* clean Co(0001) surface, surface Co atom (bonded to 9 Co, and to Al of the adsorbate; 0.2 Å above the adsorbate-free surface's top heavy atom; one of 2 alike) beside the adsorbed product of the step AlHMe2 → AlMe2* + H*, coverage 1.19 per nm²: PBEsol ΔSCF on r2SCAN+rVV10 geometries (remark: its lab check passed, but had no case like this; the product may have lower forms; about the mean of a spin-split line) cobalt 2p3/2 core-electron binding energy shift (ΔCEBE) from the same level in the substrate -0.14 eV